Computed values

r²SCAN+rVV10 gives BaPtSi (P2₁3) a density ρ of 8.15 g cm⁻³, a ΔE vs. competing phases of -177 meV atom⁻¹, a cohesive energy (E_coh) of 5.45 eV atom⁻¹ and a total density of states (TDOS) at E_F of 0.20 per eV per atom.
r2SCAN meta-GGA predicts that BaZn(BO₃)F (P-6) has a density ρ of 4.89 g cm⁻³, a ΔE vs. competing phases of 8 meV atom⁻¹ and a cohesive energy (E_coh) of 5.54 eV atom⁻¹.
DFT (PBE) gives Zr₂Ta₃OsSi₂ (P4/mmm) a density ρ of 11.19 g cm⁻³, a ΔE vs. competing phases of 129 meV atom⁻¹, a cohesive energy (E_coh) of 7.31 eV atom⁻¹ and a total density of states (TDOS) at E_F of 0.62 per eV per atom.
r2SCAN meta-GGA gives shandite-type Co₃In₂S₂ a density ρ of 7.03 g cm⁻³, a ΔE vs. competing phases of 74 meV atom⁻¹, a cohesive energy (E_coh) of 3.88 eV atom⁻¹ and a total density of states (TDOS) at E_F of 0.07 per eV per atom.
r²SCAN+U+rVV10 predicts that MnPO₄ (manganic phosphate) (P2₁/c) has a density ρ of 3.75 g cm⁻³ and a ΔE vs. competing phases of -41 meV atom⁻¹. Measurements on MnPO4 (purpurite, Pnma) find a density of 3.4 g/cm³.
DFT (PBE) gives chalcopyrite MgSnAs₂ a density ρ of 4.26 g cm⁻³, a ΔE vs. competing phases of -13 meV atom⁻¹ and a cohesive energy (E_coh) of 2.97 eV atom⁻¹.
r²SCAN+rVV10 predicts that LaYS₃ (lanthanum yttrium sulfide) (Cmc2₁) has a density ρ of 4.48 g cm⁻³, a ΔE vs. competing phases of 117 meV atom⁻¹ and a cohesive energy (E_coh) of 5.94 eV atom⁻¹.
r2SCAN meta-GGA predicts that Gd₆FeCuCd (Immm) has a density ρ of 7.98 g cm⁻³, a cohesive energy (E_coh) of 3.84 eV atom⁻¹ and a total density of states (TDOS) at E_F of 0.70 per eV per atom.
r2SCAN meta-GGA predicts that NaIrAl2 (Fm-3m) has a density ρ of 7.43 g cm⁻³, a cohesive energy (E_coh) of 4.21 eV atom⁻¹ and a total density of states (TDOS) at E_F of 0.426 per eV per atom.
r2SCAN meta-GGA predicts that YNiC (P42/mmc) has a density ρ of 5.85 g cm⁻³, a ΔE vs. competing phases of -37 meV atom⁻¹, a cohesive energy (E_coh) of 5.94 eV atom⁻¹ and a total density of states (TDOS) at E_F of 0.36 per eV per atom.
r²SCAN+rVV10 predicts that CrTcI₆ (P4₂/m) has a density ρ of 5.26 g cm⁻³, a ΔE vs. competing phases of 60 meV atom⁻¹ and a cohesive energy (E_coh) of 2.75 eV atom⁻¹.
r2SCAN meta-GGA predicts that Ba₂YCo₃O₈ (P4/mmm) has a density ρ of 6.33 g cm⁻³.
r2SCAN meta-GGA gives Rb₂TeO₃ (rubidium tellurite) (P-3) a density ρ of 4.18 g cm⁻³, a ΔE vs. competing phases of -108 meV atom⁻¹ and a cohesive energy (E_coh) of 3.66 eV atom⁻¹.
r2SCAN meta-GGA predicts that GdTi3Ni3Sn4 (R3m) has a density ρ of 7.32 g cm⁻³, a ΔE vs. competing phases of 77 meV atom⁻¹, a cohesive energy (E_coh) of 4.64 eV atom⁻¹ and a total density of states (TDOS) at E_F of 0.31 per eV per atom.
r2SCAN meta-GGA gives MoMnP (Pnma) a density ρ of 6.96 g cm⁻³, a ΔE vs. competing phases of 51 meV atom⁻¹, a cohesive energy (E_coh) of 4.54 eV atom⁻¹ and a total density of states (TDOS) at E_F of 0.52 per eV per atom.
r²SCAN+rVV10 predicts that Rb₃Lu₃Te₂S₄ (P-3m1) has a density ρ of 5.60 g cm⁻³, a ΔE vs. competing phases of 59 meV atom⁻¹ and a cohesive energy (E_coh) of 4.68 eV atom⁻¹.
r2SCAN meta-GGA predicts that Hf₂Zr₃Sb₄ (P6₃/mcm) has a density ρ of 9.37 g cm⁻³, a cohesive energy (E_coh) of 5.12 eV atom⁻¹ and a total density of states (TDOS) at E_F of 0.64 per eV per atom.
r2SCAN meta-GGA predicts that Sc4Hf3Os5 (P3m1) has a density ρ of 13.11 g cm⁻³, a ΔE vs. competing phases of 62 meV atom⁻¹, a cohesive energy (E_coh) of 6.87 eV atom⁻¹ and a total density of states (TDOS) at E_F of 0.34 per eV per atom.
r2SCAN meta-GGA gives Na₂MgMoO₅ (P4/nmm) a density ρ of 3.38 g cm⁻³, a ΔE vs. competing phases of 119 meV atom⁻¹ and a cohesive energy (E_coh) of 4.92 eV atom⁻¹.
r2SCAN meta-GGA predicts that NpPd₂Ge₂ (P2₁/m) has a density ρ of 10.49 g cm⁻³, a ΔE vs. competing phases of -8 meV atom⁻¹, a cohesive energy (E_coh) of 4.77 eV atom⁻¹ and a total density of states (TDOS) at E_F of 0.49 per eV per atom.
r²SCAN+U gives CdFeO₃ (P-1) a density ρ of 6.18 g cm⁻³.
r2SCAN meta-GGA gives Y₆PoO₁₂ (R-3) a density ρ of 5.86 g cm⁻³, a ΔE vs. competing phases of -50 meV atom⁻¹ and a cohesive energy (E_coh) of 6.50 eV atom⁻¹.
r²SCAN+rVV10 predicts that KNiP (P6₃/mmc) has a density ρ of 3.38 g cm⁻³, a ΔE vs. competing phases of 156 meV atom⁻¹, a cohesive energy (E_coh) of 3.48 eV atom⁻¹ and a total density of states (TDOS) at E_F of 0.91 per eV per atom.
r2SCAN meta-GGA gives SrThF₆ (Cmmm) a density ρ of 6.60 g cm⁻³, a ΔE vs. competing phases of -27 meV atom⁻¹ and a cohesive energy (E_coh) of 6.03 eV atom⁻¹.